Relaxed structures from a DFT study of interstitial O near the interface of Al2SiO5 on GaN(0001)

They can include metastable forms and reference structures, such as a clean host or a free molecule. Learned potentials proposed many of the starting structures, and made any amorphous part.

A periodic cell (Al30Ga75H4N75O77Si15, charge -1, net moment 1 μB), relaxed in r2SCAN:
276
Lattice="11.4785 0 0 -0.4415 11.47 0 0.5053 -0.5656 23.5528" pbc="T T T"
N 0.446 1.728 0
N 11.116 4.761 0.028
N 4.982 6.316 0.005
N 0.99 10.204 0.025
N 3.574 0.953 0.057
N 8.03 5.594 0.115
N 10.262 7.882 0.086
N 7.217 8.705 0.084
N 9.366 10.921 0.1
N 2.71 4.049 0.389
Ga 8.391 0.719 0.569
Ga 5.369 1.474 0.612
Ga 2.226 2.216 0.642
Ga 10.624 3.015 0.649
Ga 7.545 3.755 0.568
Ga 1.355 5.381 0.592
Ga 9.829 6.056 0.639
Ga 6.692 6.917 0.631
Ga 3.659 7.59 0.554
Ga 5.817 9.909 0.602
Ga 2.812 10.581 0.591
Ga 4.54 4.585 0.666
Ga 0.551 8.415 0.657
Ga 8.928 9.131 0.734
Ga -0.343 11.441 0.692
N 8.456 0.709 2.541
N 7.582 3.768 2.535
N 3.612 7.597 2.546
N 0.088 -0.051 2.616
N 5.376 1.475 2.565
N 2.273 2.22 2.597
N 10.669 2.999 2.595
N 4.519 4.543 2.621
N 1.405 5.336 2.575
N 9.806 6.076 2.592
N 6.718 6.856 2.595
N 0.549 8.377 2.591
N 5.825 9.909 2.578
N 2.747 10.65 2.56
N 8.942 9.138 2.655
Ga 6.701 0.206 3.215
Ga 3.615 0.956 3.214
Ga 0.517 1.734 3.245
Ga 8.895 2.492 3.189
Ga 5.828 3.258 3.206
Ga 2.732 4.03 3.181
Ga 11.126 4.792 3.201
Ga 8.028 5.559 3.187
Ga 4.946 6.34 3.196
Ga 1.873 7.099 3.219
Ga 10.264 7.852 3.234
Ga 7.15 8.635 3.215
Ga 4.065 9.375 3.196
Ga 0.992 10.157 3.23
Ga 9.351 10.931 3.236
N 8.92 2.49 5.141
N 2.736 4.015 5.143
N 11.137 4.781 5.148
N 8.042 5.548 5.142
N 4.944 6.326 5.148
N 6.719 0.208 5.168
N 3.621 0.963 5.168
N 0.535 1.723 5.191
N 5.834 3.257 5.153
N 1.865 7.092 5.165
N 10.267 7.858 5.178
N 7.159 8.625 5.167
N 4.063 9.383 5.156
N 0.984 10.157 5.177
N 9.369 10.921 5.18
Ga 11.574 -0.059 5.834
Ga 8.486 0.717 5.805
Ga 5.386 1.479 5.79
Ga 2.303 2.241 5.813
Ga 10.684 3.001 5.782
Ga 7.601 3.762 5.775
Ga 4.501 4.538 5.766
Ga 1.426 5.298 5.774
Ga 9.816 6.062 5.763
Ga 6.712 6.83 5.763
Ga 3.634 7.599 5.793
Ga 0.557 8.373 5.81
Ga 8.927 9.131 5.793
Ga 5.827 9.889 5.796
Ga 2.748 10.651 5.821
N 5.388 1.48 7.734
N 10.697 2.991 7.727
N 7.612 3.748 7.721
N 4.499 4.528 7.715
N 1.434 5.296 7.715
N 9.836 6.059 7.701
N 6.715 6.82 7.703
N 3.642 7.591 7.732
N 8.937 9.122 7.741
N 5.833 9.888 7.745
N 11.571 -0.071 7.795
N 8.507 0.71 7.753
N 2.305 2.229 7.778
N 0.578 8.388 7.755
N 2.751 10.648 7.78
Ga 6.728 0.214 8.342
Ga 5.829 3.272 8.349
Ga 11.155 4.772 8.335
Ga 8.057 5.552 8.292
Ga 10.286 7.849 8.33
Ga 7.165 8.597 8.35
Ga 3.645 0.953 8.41
Ga 0.526 1.722 8.396
Ga 8.946 2.493 8.389
Ga 2.743 4.033 8.387
Ga 4.951 6.303 8.362
Ga 1.882 7.075 8.368
Ga 4.072 9.358 8.409
Ga 9.358 10.889 8.431
Ga 0.997 10.162 8.46
N 8.082 5.557 10.208
N 6.738 0.231 10.265
N 5.832 3.286 10.287
N 2.724 4.032 10.348
N 11.164 4.751 10.267
N 4.956 6.281 10.298
N 1.887 7.064 10.29
N 10.33 7.837 10.252
N 7.165 8.578 10.284
N 3.663 0.95 10.379
N 0.513 1.712 10.354
N 8.965 2.5 10.355
N 4.08 9.336 10.356
N 9.329 10.871 10.413
N 1 10.194 10.463
Ga 7.609 3.81 10.85
Ga 9.852 6.063 10.789
Ga 5.447 1.488 10.909
Ga 2.292 2.23 10.883
Ga 6.726 6.787 10.861
Ga 0.593 8.344 10.925
Ga 5.862 9.887 10.875
Ga 11.517 -0.046 11.04
Ga 8.457 0.725 10.977
Ga 10.722 3.026 11.011
Ga 4.503 4.54 10.991
Ga 1.395 5.318 10.97
Ga 3.647 7.544 11.021
Ga 8.935 9.018 10.984
Ga 2.826 10.622 11.098
H 9.107 8.62 12.447
O 9.806 5.751 12.6
O 6.856 6.386 12.633
O 6.075 10.281 12.594
O 2.274 2.019 12.747
O 7.622 3.821 12.706
O 1.018 8.274 12.716
O 5.567 1.771 12.779
O 4.227 4.126 12.795
O 1.042 5.514 12.829
O 3.607 7.104 12.768
O 11.151 0.351 12.897
O 8.391 1.048 12.874
O 11.158 3.152 12.907
O 3.308 10.554 12.873
Al 8.254 5.431 13.435
Al 3.946 2.223 13.46
Al 7.184 2.267 13.465
Al 0.654 1.766 13.582
Al 10.996 4.837 13.593
Al 2.225 6.595 13.666
Al 9.575 0.061 13.821
O 8.232 9.954 13.98
Si 6.547 9.98 14.064
Si 0.656 8.821 14.186
Al 6.362 6.969 14.259
Si 4.271 4.732 14.373
Si 2.909 10.811 14.395
O 10.598 8.781 14.504
O 1.374 10.236 14.506
O 9.26 4.474 14.602
O 8.151 6.925 14.58
O 5.981 8.583 14.61
O 3.622 0.922 14.688
O 2.903 5.426 14.801
O 5.581 5.529 14.802
Al 8.937 8.487 14.847
O 4.248 3.175 14.931
O 1.426 7.578 15.018
O 7.185 2.648 15.142
O 6.182 11.1 15.141
O 0.917 1.67 15.246
O 9.819 0.56 15.409
O 11.303 5.375 15.429
O 3.613 10.213 15.798
Si 9.819 4.806 16.076
Al 3.954 2.031 16.303
Al 0.665 6.649 16.363
O 8.646 9.037 16.423
Si 6.819 2.281 16.618
Al 5.26 10.84 16.602
O 5.524 1.267 16.717
Al 1.197 1.123 16.838
O 9.994 3.409 16.858
Al 9.486 0.711 17.023
O 9.283 5.964 17.01
O 0.806 10.677 17.076
O 2.911 0.922 17.23
O 4.046 3.558 17.31
O 11.397 7.968 17.261
Al 2.685 10.569 17.381
O 7.939 1.4 17.451
O 1.339 2.964 17.562
O 1.639 5.835 17.605
O 6.636 6.787 17.733
O 6.502 9.904 17.695
O 6.603 3.346 17.83
Si 8.076 9.416 17.827
Al 2.512 4.242 17.879
O 3.962 6.748 17.888
Si 0.439 9.316 17.947
O 11.012 1.18 18.03
Al 11.177 3.026 18.035
O 2.062 8.942 18.207
O 4.246 10.682 18.169
Al 8.283 6.587 18.314
O 8.873 10.849 18.254
Al 2.447 7.193 18.581
Si 5.351 6.916 18.664
Al 5.096 3.875 18.81
O 8.387 8.277 18.903
Al 7.229 1.845 19.155
O 11.14 9.892 19.217
Al 5.493 10.125 19.257
Al 10.619 -0.173 19.377
O 10.967 4.07 19.374
O 3.297 4.001 19.482
O 5.108 8.343 19.514
O 8.582 5.379 19.585
O 5.475 5.532 19.618
O 7 0.128 19.706
O 8.748 2.61 19.742
O 5.815 2.584 19.98
Si 9.445 4.124 19.958
O 1.981 6.857 20.192
O 10.56 0.801 20.911
Al 2.864 3.344 21.004
O 1.228 2.613 21.138
O 1.654 -0.371 21.242
O 5.341 10.236 21.151
O 2.954 9.079 21.34
O 7.968 10.125 21.329
O 11.32 5.933 21.401
O 6.392 7.507 21.446
O 9.339 7.639 21.352
Si 7.152 -0.297 21.459
O 9.894 3.701 21.515
Al 5.744 5.846 21.517
O 4.106 6.667 21.521
Al 4.68 8.515 21.481
O 0.316 8.579 21.487
O 7.435 1.458 21.599
Al 9.229 1.986 21.56
O 6.643 4.318 21.585
Si 2.513 6.372 21.617
Al 0.753 1.019 21.698
Si 5.974 2.847 21.691
Al 11.722 4.25 21.664
O 2.12 4.773 21.706
Al 7.865 8.385 21.727
O 4.289 2.763 21.817
Si 1.533 9.608 21.795
Si 10.796 7.354 21.864
H 4.078 0.396 22.589
H 8.524 5.02 22.649
H 9.835 10.299 22.633
N 7.132 -0.35 23.406
N 2.305 6.622 23.416
N 9.397 1.908 23.474
N 6.252 2.675 23.516
N 4.621 8.773 23.493

A periodic cell (Al30Ga75H4N75O77Si15, charge -1, net moment 1 μB), relaxed in r2SCAN:
276
Lattice="11.4785 0 0 -0.4415 11.47 0 0.5053 -0.5656 23.5528" pbc="T T T"
N 0.435 1.688 0.035
N 11.127 4.755 -0.002
N 0.978 10.175 0.031
N 3.561 0.938 0.052
N 8.024 5.584 0.103
N 10.25 7.869 0.079
N 7.203 8.678 0.092
N 9.358 10.899 0.108
Ga 4.455 4.528 0.547
Ga 3.644 7.568 0.54
Ga 8.4 0.712 0.565
Ga 5.348 1.483 0.58
Ga 2.229 2.254 0.612
Ga 10.633 3.01 0.634
Ga 7.525 3.751 0.555
Ga 1.401 5.299 0.562
Ga 9.836 6.036 0.621
Ga 6.671 6.884 0.626
Ga 0.547 8.377 0.646
Ga 5.809 9.894 0.598
Ga 2.8 10.575 0.583
Ga 8.918 9.11 0.739
Ga -0.348 11.412 0.711
N 8.449 0.701 2.532
N 5.37 1.467 2.538
N 7.572 3.76 2.521
N 4.485 4.52 2.531
N 1.411 5.315 2.54
N 3.603 7.585 2.529
N 2.27 2.226 2.566
N 10.661 2.994 2.583
N 9.802 6.064 2.578
N 6.703 6.838 2.586
N 0.544 8.359 2.582
N 5.818 9.905 2.567
N 2.739 10.64 2.554
N -0.36 11.403 2.63
N 8.932 9.126 2.656
Ga 6.691 0.205 3.204
Ga 3.605 0.955 3.19
Ga 0.517 1.729 3.225
Ga 8.888 2.489 3.179
Ga 5.805 3.259 3.167
Ga 2.727 4.02 3.169
Ga 11.13 4.786 3.183
Ga 8.024 5.548 3.175
Ga 4.927 6.306 3.158
Ga 1.866 7.077 3.203
Ga 10.259 7.839 3.227
Ga 7.137 8.621 3.207
Ga 4.056 9.364 3.184
Ga 0.989 10.139 3.226
Ga 9.342 10.921 3.237
N 8.913 2.487 5.133
N 5.822 3.258 5.125
N 2.733 4.01 5.132
N 11.137 4.778 5.136
N 8.038 5.544 5.133
N 4.935 6.311 5.12
N 4.059 9.376 5.146
N 6.711 0.207 5.158
N 3.614 0.96 5.152
N 0.533 1.719 5.177
N 1.86 7.082 5.154
N 10.262 7.852 5.172
N 7.15 8.618 5.159
N 0.981 10.148 5.174
N 9.362 10.916 5.18
Ga 6.701 6.822 5.748
Ga 11.572 -0.061 5.823
Ga 8.478 0.714 5.799
Ga 5.377 1.482 5.776
Ga 2.299 2.238 5.805
Ga 10.682 2.998 5.769
Ga 7.589 3.759 5.761
Ga 4.495 4.532 5.76
Ga 1.424 5.292 5.77
Ga 9.813 6.055 5.754
Ga 3.631 7.589 5.78
Ga 0.554 8.366 5.803
Ga 8.92 9.123 5.786
Ga 5.82 9.887 5.788
Ga 2.745 10.648 5.811
N 8.501 0.71 7.748
N 5.382 1.486 7.724
N 10.697 2.991 7.718
N 7.603 3.75 7.712
N 4.495 4.528 7.712
N 1.435 5.294 7.714
N 9.834 6.059 7.695
N 6.708 6.82 7.693
N 3.642 7.59 7.726
N 8.933 9.119 7.736
N 5.829 9.891 7.739
N 11.572 -0.068 7.789
N 2.304 2.233 7.774
N 0.576 8.388 7.751
N 2.749 10.65 7.774
Ga 6.719 0.219 8.337
Ga 11.153 4.772 8.329
Ga 8.053 5.554 8.283
Ga 10.285 7.849 8.327
Ga 7.16 8.598 8.343
Ga 3.641 0.956 8.408
Ga 0.526 1.725 8.396
Ga 8.944 2.497 8.374
Ga 5.823 3.273 8.355
Ga 2.745 4.033 8.395
Ga 4.949 6.3 8.363
Ga 1.881 7.076 8.362
Ga 4.068 9.36 8.405
Ga 9.358 10.889 8.417
Ga 0.997 10.164 8.457
N 8.082 5.567 10.202
N 6.728 0.242 10.262
N 8.966 2.508 10.339
N 5.827 3.292 10.3
N 11.165 4.757 10.263
N 4.957 6.278 10.304
N 1.887 7.07 10.286
N 10.331 7.844 10.254
N 7.161 8.584 10.281
N 3.658 0.957 10.377
N 0.519 1.72 10.359
N 2.731 4.038 10.366
N 4.078 9.346 10.357
N 9.334 10.874 10.399
N 1.001 10.201 10.466
Ga 7.612 3.819 10.839
Ga 9.853 6.068 10.786
Ga 8.461 0.726 10.945
Ga 5.434 1.493 10.928
Ga 2.298 2.235 10.906
Ga 6.726 6.793 10.863
Ga 0.597 8.352 10.926
Ga 5.861 9.896 10.876
Ga 11.516 -0.038 11.04
Ga 10.72 3.032 11.007
Ga 4.503 4.544 11.029
Ga 1.394 5.325 10.967
Ga 3.65 7.551 11.01
Ga 8.933 9.026 10.978
Ga 2.828 10.634 11.108
H 9.09 8.642 12.447
O 9.809 5.763 12.6
O 6.854 6.394 12.64
O 6.071 10.296 12.595
O 7.635 3.833 12.697
O 1.047 8.292 12.722
O 8.403 1.044 12.829
O 5.549 1.805 12.798
O 2.289 2.054 12.776
O 1.041 5.538 12.824
O 3.615 7.114 12.758
O 11.154 0.369 12.901
O 11.157 3.17 12.905
O 4.229 4.138 12.867
O 3.322 10.63 12.885
Al 7.202 2.256 13.413
Al 8.259 5.447 13.437
Al 3.951 2.294 13.54
Al 0.657 1.787 13.582
Al 11.003 4.854 13.592
Al 2.208 6.653 13.644
Al 9.573 0.091 13.823
O 8.226 9.987 13.99
Si 6.54 10.013 14.071
Si 0.669 8.867 14.186
Al 6.374 7.005 14.262
Si 4.249 4.802 14.426
Si 2.924 10.878 14.411
O 10.605 8.84 14.479
O 1.393 10.28 14.5
O 9.258 4.505 14.62
O 8.163 6.963 14.574
O 5.985 8.613 14.62
O 3.636 0.985 14.742
O 2.877 5.502 14.812
O 5.567 5.591 14.831
Al 8.949 8.526 14.844
O 1.427 7.622 15.02
O 6.607 -0.331 15.138
O 7.315 2.509 15.082
O 4.208 3.266 15.074
O 0.895 1.69 15.249
O 9.782 0.608 15.415
O 11.32 5.389 15.427
O 3.623 10.274 15.816
Si 9.829 4.848 16.085
Al 3.97 2.104 16.437
Al 0.695 6.659 16.354
O 8.69 9.087 16.426
Si 6.866 2.401 16.571
Al 5.271 10.919 16.613
Al 1.202 1.151 16.832
O 5.567 1.379 16.768
O 9.999 3.465 16.9
Al 9.473 0.807 17.026
O 9.33 6.036 17.003
O 0.817 10.718 17.057
O 11.442 7.992 17.249
O 2.909 0.967 17.276
O 6.645 3.779 17.336
Al 2.702 10.619 17.394
O 7.933 1.537 17.524
O 1.349 3.01 17.543
O 4.019 3.571 17.636
O 1.645 5.865 17.637
O 6.656 6.833 17.73
O 6.51 9.935 17.677
O 3.967 6.814 17.84
Si 8.092 9.464 17.819
Si 0.455 9.354 17.921
O 11.033 1.217 18.023
Al 11.199 3.055 18.05
Al 2.443 4.281 18.062
O 2.084 9.01 18.197
O 4.27 10.743 18.183
Al 8.308 6.624 18.303
O 8.863 10.925 18.253
Al 5.488 3.998 18.634
Si 5.349 6.958 18.626
Al 2.459 7.264 18.551
O 8.403 8.32 18.892
O 11.139 9.913 19.186
Al 7.434 1.646 19.294
Al 5.49 10.099 19.252
Al 10.653 -0.136 19.355
O 11.046 4.083 19.423
O 8.594 5.338 19.522
O 5.098 8.353 19.505
O 5.463 5.558 19.564
O 8.916 2.56 19.711
O 6.116 2.703 19.704
O 3.05 3.992 19.741
O 7.074 -0.01 19.75
Si 9.495 4.125 19.951
O 1.965 6.954 20.152
O 10.586 0.787 20.919
O 1.658 -0.386 21.246
O 5.324 10.206 21.167
O 1.253 2.602 21.28
O 9.314 7.57 21.338
O 11.329 5.939 21.388
O 6.381 7.492 21.43
O 2.936 9.051 21.363
O 7.986 10.067 21.383
Si 7.155 -0.389 21.502
O 7.456 1.498 21.471
O 4.501 2.358 21.483
Al 2.975 3.249 21.495
O 9.885 3.733 21.523
O 6.595 4.306 21.53
O 2.091 4.832 21.525
Al 5.721 5.84 21.514
O 4.095 6.667 21.472
Al 4.665 8.502 21.495
O 0.271 8.595 21.485
Al 9.302 2 21.57
Si 6.083 2.768 21.573
Al 11.753 4.245 21.61
Si 2.491 6.424 21.564
Al 0.768 0.996 21.737
Al 7.862 8.334 21.749
Si 1.513 9.595 21.806
Si 10.781 7.343 21.859
H 4.083 0.407 22.584
H 8.525 5.014 22.637
H 9.839 10.274 22.641
N 7.131 -0.341 23.379
N 2.299 6.59 23.375
N 9.392 1.901 23.464
N 6.264 2.662 23.452
N 3.178 3.436 23.499
N 5.467 5.729 23.527
N 4.615 8.758 23.492

A periodic cell (Al30Ga75H4N75O77Si15), relaxed in r2SCAN:
276
Lattice="11.4785 0 0 -0.4415 11.47 0 0.5053 -0.5656 23.5528" pbc="T T T"
N 3.561 0.917 0.021
N 0.458 1.658 0.023
N 0.951 10.119 0.032
N 2.666 3.955 0.112
N 8.03 5.556 0.121
N 10.245 7.843 0.115
N 7.196 8.603 0.075
N 9.338 10.872 0.102
Ga 8.427 0.727 0.517
Ga 5.353 1.495 0.508
Ga 10.675 3.019 0.616
Ga 7.539 3.732 0.562
Ga 4.471 4.507 0.594
Ga 1.399 5.317 0.623
Ga 6.647 6.817 0.641
Ga 3.614 7.527 0.55
Ga 5.79 9.826 0.558
Ga 2.786 10.547 0.575
Ga 2.223 2.193 0.688
Ga 9.832 5.997 0.65
Ga 0.56 8.322 0.721
Ga -0.368 11.393 0.721
Ga 8.89 9.088 0.763
N 8.447 0.691 2.488
N 5.375 1.448 2.478
N 7.576 3.74 2.522
N 3.606 7.568 2.54
N 5.812 9.884 2.518
N 2.735 10.616 2.532
N 2.273 2.189 2.61
N 10.676 2.985 2.567
N 4.492 4.5 2.56
N 1.407 5.298 2.587
N 9.803 6.041 2.593
N 6.696 6.812 2.593
N 0.534 8.343 2.631
N -0.366 11.386 2.63
N 8.918 9.105 2.664
Ga 6.692 0.189 3.17
Ga 3.624 0.925 3.191
Ga 0.51 1.71 3.246
Ga 8.899 2.474 3.17
Ga 5.814 3.23 3.171
Ga 2.729 3.999 3.192
Ga 11.13 4.768 3.216
Ga 8.02 5.527 3.191
Ga 4.925 6.288 3.185
Ga 1.87 7.061 3.237
Ga 7.122 8.597 3.212
Ga 4.055 9.344 3.184
Ga 0.984 10.128 3.244
Ga 9.33 10.906 3.234
Ga 10.246 7.819 3.254
N 6.712 0.189 5.127
N 3.624 0.939 5.144
N 8.919 2.472 5.123
N 5.826 3.236 5.123
N 2.735 3.995 5.148
N 8.035 5.531 5.141
N 4.936 6.297 5.137
N 4.061 9.363 5.139
N 0.529 1.706 5.186
N 11.134 4.764 5.157
N 1.862 7.071 5.178
N 10.254 7.837 5.189
N 7.142 8.603 5.158
N 0.981 10.138 5.182
N 9.357 10.901 5.171
Ga 11.565 -0.075 5.829
Ga 8.476 0.701 5.793
Ga 5.385 1.462 5.776
Ga 2.304 2.217 5.805
Ga 10.68 2.984 5.787
Ga 7.592 3.742 5.765
Ga 4.501 4.515 5.771
Ga 1.425 5.277 5.789
Ga 9.808 6.04 5.775
Ga 6.7 6.808 5.77
Ga 3.636 7.579 5.794
Ga 0.548 8.354 5.818
Ga 8.911 9.111 5.797
Ga 5.819 9.877 5.791
Ga 2.75 10.633 5.817
N 8.501 0.7 7.739
N 5.387 1.473 7.719
N 10.699 2.985 7.732
N 7.606 3.741 7.714
N 4.505 4.521 7.718
N 1.436 5.286 7.731
N 9.83 6.046 7.71
N 6.708 6.81 7.714
N 3.65 7.585 7.733
N 8.927 9.108 7.744
N 5.828 9.882 7.74
N 11.566 -0.076 7.785
N 2.308 2.216 7.77
N 0.566 8.379 7.762
N 2.754 10.637 7.771
Ga 6.722 0.209 8.34
Ga 11.151 4.769 8.348
Ga 8.053 5.542 8.305
Ga 10.274 7.834 8.345
Ga 3.647 0.942 8.408
Ga 0.53 1.712 8.395
Ga 8.942 2.486 8.376
Ga 5.828 3.26 8.357
Ga 2.754 4.017 8.385
Ga 4.947 6.294 8.386
Ga 1.888 7.077 8.362
Ga 7.155 8.592 8.361
Ga 4.07 9.352 8.422
Ga 9.355 10.879 8.422
Ga 0.996 10.161 8.45
N 8.08 5.556 10.227
N 6.735 0.237 10.26
N 8.967 2.501 10.336
N 5.832 3.279 10.298
N 11.17 4.763 10.29
N 4.947 6.28 10.334
N 1.898 7.086 10.282
N 10.313 7.819 10.274
N 7.153 8.582 10.3
N 3.663 0.946 10.371
N 0.525 1.712 10.357
N 2.747 4.026 10.351
N 4.077 9.341 10.373
N 0.999 10.207 10.442
N 9.334 10.864 10.402
Ga 9.839 6.049 10.843
Ga 5.437 1.48 10.93
Ga 2.308 2.227 10.894
Ga 7.612 3.803 10.857
Ga 1.434 5.334 10.915
Ga 6.724 6.788 10.882
Ga 0.584 8.359 10.897
Ga 5.857 9.899 10.893
Ga 11.516 -0.048 11.038
Ga 8.465 0.719 10.951
Ga 10.722 3.018 10.985
Ga 4.515 4.529 11.024
Ga 8.928 9.021 10.995
Ga 3.641 7.556 11.06
Ga 2.819 10.629 11.11
H 9.072 8.633 12.465
O 6.024 10.361 12.605
O 7.616 3.815 12.708
O 9.797 5.659 12.68
O 6.857 6.397 12.659
O 0.963 8.378 12.678
O 8.418 1.061 12.823
O 5.545 1.794 12.797
O 2.303 2.061 12.763
O 1.152 5.554 12.779
O 3.584 7.177 12.828
O 11.157 0.37 12.902
O 11.169 3.163 12.89
O 4.244 4.144 12.865
O 3.293 10.648 12.892
Al 7.196 2.242 13.424
Al 3.959 2.276 13.546
Al 11.17 4.855 13.461
Al 8.206 5.427 13.502
Al 0.676 1.777 13.552
Al 9.575 0.131 13.848
Al 2.237 6.622 13.752
O 8.191 10.05 13.975
Si 6.506 10.052 14.072
Si 0.61 8.883 14.154
Al 6.379 7.045 14.267
Si 4.311 4.786 14.421
Si 2.911 10.881 14.422
O 10.552 8.925 14.495
O 1.403 10.241 14.541
O 8.162 7.048 14.579
O 5.951 8.645 14.599
O 3.607 0.991 14.757
O 5.604 5.608 14.827
Al 8.897 8.616 14.836
O 8.739 4.526 14.912
O 2.93 5.448 14.873
O 1.219 7.556 14.976
O 7.324 2.323 15.104
O 4.284 3.25 15.066
O 6.596 -0.332 15.182
O 0.894 1.716 15.216
O 11.182 5.275 15.225
O 9.793 0.645 15.448
O 3.627 10.308 15.843
Si 9.765 4.819 16.049
Al 0.172 6.768 16.301
O 8.622 9.162 16.427
Al 3.992 2.165 16.478
Si 6.874 2.383 16.592
Al 5.27 10.964 16.648
Al 1.229 1.234 16.801
O 5.558 1.387 16.828
Al 9.499 0.949 17.049
O 9.996 3.525 16.991
O 9.737 6.193 16.958
O 0.85 10.817 17.043
O 6.622 3.815 17.23
O 1.521 6.086 17.233
O 11.293 8.222 17.228
O 2.917 1.047 17.317
O 1.377 3.17 17.385
Al 2.707 10.7 17.384
O 4.121 6.928 17.524
O 7.927 1.567 17.615
O 3.969 3.636 17.635
Al 2.429 4.561 17.616
O 6.805 6.89 17.71
O 6.559 10.025 17.793
Si 0.467 9.478 17.909
Si 8.155 9.559 17.86
O 11.124 1.327 18.02
Al 11.297 3.168 18.065
Al 2.54 7.29 18.101
O 2.084 9.029 18.138
Al 8.486 6.737 18.21
O 4.261 10.756 18.216
O 8.931 11.024 18.286
Al 5.489 4.019 18.541
Si 5.411 6.954 18.492
O 8.556 8.391 18.892
O 11.273 10.079 19.227
Al 10.745 0.003 19.334
O 2.768 5.154 19.261
O 8.734 5.372 19.325
Al 5.465 10.066 19.255
Al 7.529 1.712 19.44
O 5.447 5.575 19.448
O 5.072 8.295 19.446
O 11.218 4.209 19.467
O 9.128 2.622 19.622
O 6.172 2.784 19.637
O 2.253 6.468 19.695
Si 9.607 4.198 19.879
O 7.053 0.031 19.978
O 10.702 0.858 20.93
O 5.212 10.046 21.133
O 1.845 -0.458 21.294
O 1.422 2.582 21.267
O 2.401 8.364 21.325
O 7.926 9.786 21.34
O 7.612 1.904 21.374
O 4.568 2.758 21.404
O 0.401 6.282 21.429
O 9.311 7.15 21.38
O 6.355 7.402 21.395
Al 4.718 8.309 21.442
Si 6.215 2.93 21.518
O 9.984 3.915 21.481
Al 0.418 4.326 21.539
O 6.743 4.452 21.483
Al 5.637 5.788 21.476
O 4.025 6.62 21.459
Si 6.674 10.779 21.517
Al 9.406 2.144 21.568
O 2.198 4.838 21.573
Si 2.337 6.529 21.555
O 11.328 8.853 21.557
Al 0.905 0.969 21.72
Al 7.9 8.08 21.742
Al 2.997 3.304 21.808
Si 1.319 9.494 21.84
Si 10.776 7.373 21.932
H 4.018 0.364 22.554
H 9.868 10.217 22.639
H 8.514 5.006 22.655
N 7.14 -0.354 23.271
N 9.437 1.925 23.447
N 6.281 2.686 23.418
N 4.572 8.722 23.413
N 11.66 4.209 23.501
N 5.439 5.695 23.517
N 2.307 6.556 23.466
